Simulation summary

the reaction Si3H8* → SiH3SiH2SiH2* + H* on Si-terminated PtSi(011) (axes b < a < c) precovered with 4.4 PF3 per nm², 1.58 nm² cell / harmonic transition-state theory on rev-vdW-DF2 (remark: this method missed its lab check on clean surfaces' barriers; the layer has a lower arrangement that the search missed; the search may have missed a lower arrangement of the layer; the saddle is mainly another motion than the bond's breaking) / log10(k_f/s⁻¹) at 200 °C 6.2 / log10(k_f/s⁻¹) at 300 °C 7.0 / log10(k_f/s⁻¹) at 400 °C 7.5 / log10(reaction probability per collision from the gas) at 300 °C, site blocking by the layer ignored -5.4
Cu(111) (clean surface), Cl atom (bonded to Al; Cl-Al 2.08 Å) of intact adsorbed Al2Cl6, adsorbate coverage of 1.14 per nm² / PBEsol ΔSCF on r2SCAN+rVV10 geometries (remark: its lab check passed, but had no case like this; partly dissociated, with a bond stretched by over 18%; at best metastable, as a reacted form is lower; the hole is probably overscreened in this small cell; a charge-transfer final state, so the main line may lie higher) / binding energy of the Cl 2p3/2 photoemission line (zero at the Fermi level, calibrated using one measured line) 199.29 eV
α-cristobalite SiO₂(101) with 4.9 Q³ silanols/nm², surface O atom (bonded to H and Si, and to W of the adsorbate; donating an H bond to O; 0.2 Å below the adsorbate-free surface's top heavy atom) beside intact adsorbed WCl5, adsorbate coverage of 0.61 per nm² / HSE06 ΔSCF on r2SCAN+rVV10 geometries (remark: its lab check passed, but had no case like this) / E_B(O 1s) (adsorbate-free surface E_vac = 0, calibrated to one experimental line) 539.20 eV / E_B(O 1s) − E_B(substrate O 1s) 1.25 eV
TaN (P6̄2m), point defect Ir_N / RPBE on r2SCAN geometries (remark: not checked against measurements; may not be converged with the cell's size) / dissolution energy of Ir with bulk Ir and N₂ as reference states 7.12 eV
amorphous ternary oxide containing indium and gallium in a mole ratio of 2 to 1, O atom (bonded to 3 In and 1 Ga; to 3 In without the defect; 2.63 Å from the defect) at interstitial H (charge -1; as H on metal; nearest metals In at 1.8 Å, In at 2.0 Å, Ga at 2.7 Å, In at 3.5 Å and In at 3.6 Å) / r2SCAN (remark: such values missed their lab check; a learned potential made the glass; usually not the lowest form at this charge; includes a lasting rearrangement of the glass) / ¹⁷O quadrupolar coupling constant C_Q 2.63 MHz / quadrupole asymmetry parameter η 0.72
HfSiO₄ (I4₁/amd), Hᵢ–Al_Si pair, charge -1, spin 1/2, about C1 symmetry, nucleus: O with 1 Si at 1.64 Å and 2 Hf at 2.10 to 2.32 Å, 1.92 Å from the atom with the most spin / r2SCAN on HSE06 geometries (remark: this charge is never the stable one; in a test radical the isotropic part was over 25% off the all-electron value) / isotropic hyperfine parameter a for ¹⁷O -62.0 MHz / axial component of the ¹⁷O hyperfine tensor, (A∥ − A_iso)/2 -21.3 MHz
α-Al₂O₃ (R3̄c), Y_Al–C_O pair, charge 0, spin 1, about C1 symmetry, nucleus: C with 3 Al at 1.93 to 2.10 Å and 1 Y at 2.35 Å, part of the defect and with the most spin / PBEsol on HSE06 geometries / carbon-13 contact hyperfine coupling 34.7 MHz / axial component b of the carbon-13 hyperfine tensor (A∥ = a + 2b) -32.5 MHz / net spin within the atom's Voronoi cell 1.393 electrons
aminated monoclinic HfO2(001), with 3.8 bridging NH2 and 3.8 bridging OH per nm², then modified (added HCl: 5.7 per nm²), recoil ejection of NH4 from the surface, kick along the outward normal to the group NH4 as a whole, which has no covalent bonds to the surface and whose N lies 0.54 Å below the highest atom, 1.06 nm² cell at 0 K, one trajectory after a recoil of 1.122 eV, the departing fragment being the kicked atoms with any ligands that hung on them, less any that have broken away / r2SCAN molecular dynamics (remark: may be off, as the trajectory didn't conserve energy well) / height of the departing fragment above its starting position at 175.3 fs 3.51 Å
the reaction Al(N(CH3)2)(CH3O)* → Al(N(CH3)2)* + CH3O* on Al-terminated D023-ZrAl3(110) / r2SCAN+rVV10//rev-vdW-DF2 (remark: the same calculation in rev-vdW-DF2 missed its lab check) / activation energy (E_a) relative to the adsorbed reactant state 0.81 eV
H interstitial near the interface between HfO₂/SiO₂ and Si₀.₇₅Ge₀.₂₅(001) strained to Si, 1.4 Å into the amorphous SiO2 from interface 1, the upper (001) face of Si0.75Ge0.25 against SiO2, bonded to 2 Si at charge +1, bonded to 1 Si at charge -1, Fermi level at the VBM of Si0.75Ge0.25, against H2 molecules / HSE06 (remark: one site in one model; its depth differs with its charge; not checked against measurements) / formation energy (q = +1) 0.76 eV
aqueous MoO₂(OH)-OMoO₂OH + HF + H₃O⁺ reaction (Mo–O cleavage, MoO₃ cluster model), 3 additional explicit water molecules, 1 M preassociated etchant, incoming ligand binds to the metal first / LC-ωPBE-D3(BJ)/SMD//B3LYP-D4 (remark: this method missed its lab check; the change with temperature is unreliable; rough, as its top isn't a saddle; the metal has fewer neighbors than in many solids, so may react far more easily than its film; the metal may hold too few waters; ωB97M-V's barriers on metals are below measured ones; forms with a further bridge, which can be much lower, were left out) / common logarithm of the transition-state theory (TST) rate per bond per second with 1 molar pre-associated etchant at 80 °C 8.0
anatase TiO2 (I41/amd), Mn on Ti's site, net spin 2 μB at charge +1 and 3 μB at charge 0 / HISS (remark: the same atoms are lower as another defect; the spin is unsure; may be a broken-symmetry spin state; such barriers missed their lab check, and real ones can be far lower) / classical thermal barrier for electron capture from the 1D configuration-coordinate model, starting charge state +1 0.59 eV / Marcus electron-capture barrier, q = +1 0.48 eV
NbAl3 (I4/mmm), Ca migration by the vacancy mechanism, on Al's site, paired with a vacancy of Al / RPBE on r2SCAN geometries (remark: the same calculation in r2SCAN missed its lab check) / activation energy for diffusion with a frozen-in vacancy concentration 1.29 eV
ScAl (Pm3̄m), Ru diffusing by the vacancy mechanism, Al-site species + V_Al pair, chemical-potential range cut off by elemental precipitation or spontaneous vacancies, stability against other compounds not imposed / optB86b-vdW on r2SCAN geometries (remark: the same calculation in r2SCAN missed its lab check; the whole cell distorts, so it may depend on the cell's size; an upper bound; diffusion in real samples may be far faster) / activation energy of diffusion with equilibrium vacancies, Sc-rich 2.99 eV / activation energy of diffusion with equilibrium vacancies, Al-rich 3.94 eV
amorphous ternary oxide containing indium and zinc in a mole ratio of 2 to 1, O atom (bonded to 4 In; 3.15 Å from the defect) at interstitial H (charge -1; as H on metal; nearest metals Zn at 1.8 Å, In at 1.9 Å, Zn at 2.3 Å, Zn at 2.9 Å and In at 3.5 Å) / r2SCAN (remark: such values missed their lab check; a learned potential made the glass; usually not the lowest form at this charge) / ¹⁷O quadrupolar coupling constant C_Q 2.12 MHz / quadrupole asymmetry parameter η 0.01
inward migration of P at the C54-TiSi₂(111) surface with Si termination, cell axes ordered a < b < c, 1.5 P/nm², surface → subsurface (0–2.15 Å), most stable sites / BEEF-vdW on rescaled rev-vdW-DF2 geometries (remark: not checked against measurements; the clean surface is partly reconstructed; the saddle leads to a state with a displaced host atom) / overall activation barrier E_a (not ZPE-corrected) 2.95 eV
x = 1.75 composition of a-SiOₓ modeled by Si₄₀O₇₀, one NH3 molecule, site of lowest insertion energy in one supercell, nearest atom of the unperturbed glass 2.29 Å from its center, tightest contact H–O 1.94 Å, thermal motion neglected / r2SCAN+rVV10 (remark: the glass is a bond-switching model) / q_Bader(molecule) 0.07 e / maximum bond length in the molecule 1.025 Å / largest atomic displacement u_max (glass atoms only) 0.35 Å / strain energy E_strain of the host glass 1.32 eV
hexagonal La₂O₃, point defect C_O, net magnetization 0 μB (q = +4), 1 μB (q = +3), metastable geometry for q = +3 / r2SCAN (remark: it has rearranged away from the named sites; one charge is never the lowest (negative U); such energies were too low in their lab check) / vertical emission energy for radiative electron capture at charge state +4 0.43 eV / Franck-Condon photoionization energy for electron release from charge +3 2.95 eV
a single Ti adatom on Ta(110) under 3% of biaxial compression / transition-state theory on r2SCAN+rVV10 (remark: not checked against measurements; functionals disagree on its spin) / jump rate per path along the easiest diffusion direction at 25 °C 2.4e+10 s⁻¹ / jump rate per path along the easiest diffusion direction at 100 °C 5.8e+10 s⁻¹
amorphous ternary oxide containing gallium and zinc in a mole ratio of 5 to 1, O atom (neighbours Ga at 1.86 Å (which has 4 O), Ga at 1.89 Å (4 O), Zn at 1.99 Å (4 O); 2.47 Å from the defect) at an O vacancy (charge +2; the missing O was bonded to 2 Ga and 1 Zn; nearest metals Zn at 2.1 Å, Ga at 2.4 Å, Ga at 2.6 Å, Ga at 2.9 Å and Ga at 3.2 Å), convolved with a 1 eV broadening function, energies calibrated on the observed peak of ZnO / r2SCAN with a full core hole (remark: not checked against measurements; a learned potential made the glass) / O K-edge XAS peak cross-section (1st of 3 peaks) 1.51 Mb / X-ray absorption cross-section σ at the 2nd of 3 O K-edge peaks 0.54 Mb / σ_peak (O K-edge XAS, peak 3 of 3) 0.43 Mb
gaseous SiCl3(hfac), name: trichloro(hexafluoroacetylacetonato)silane / binary-encounter-Bethe (BEB) theory on Hartree-Fock orbitals with an ωB97M-V threshold (remark: this method missed its lab check) / maximum total electron-impact ionization cross section 24.9 Å²
2H-WSe2 (P63/mmc), Cl on Se's site next to N on Se's site, 2H polytype, at the measured lattice, charge 0, C3v symmetry / RPBE / interatomic distance d_N–W from the defect N, averaged over 3 adjacent W atoms 2.008 Å / interatomic distance d_Cl–W from the defect Cl, averaged over 3 adjacent W atoms 2.554 Å
β-Si3N4 (P63/m), Mg on Si's site next to Ti on Si's site, net spin 0 μB at charge 0 and 1 μB at charge -1, in a metastable form at charge -1 / HSE06 / mass-weighted displacement ΔQ between charge states 0 and -1 3.46 amu^½ Å / maximum ionic displacement between the 0 and -1 charge states 0.62 Å
TiTaN₂ (I4₁/amd), Oᵢ diffusion, kick-out path with O replacing lattice N, fastest axis [001] / r2SCAN + harmonic transition-state theory (remark: not checked against measurements; the real crystal is probably full of vacancies, unlike this ideal one; one saddle of the network is mostly a move of host atoms, with an assumed prefactor; most of the impurity would be trapped at vacancies, so a measured diffusivity would be lower) / log10 of the diffusion coefficient in m²/s at 100 °C -20.4 / log10 of the diffusion coefficient in m²/s at 400 °C -14.2 / log10 of the diffusion coefficient in m²/s at 800 °C -11.3 / Arrhenius activation energy E_a of diffusion at 400 °C 1.03 eV / log₁₀ of the diffusivity prefactor in m²/s at 400 °C -6.5